First-principles data

According to r2SCAN+U, MnHfO₃ (R3̄c) has a total magnetic moment per atom of 0.00 μB/atom. At the r2SCAN+rVV10 level, Ba₄PbBr₁₀ (Immm) shows a total magnetic moment per atom of 0.00 μB/atom.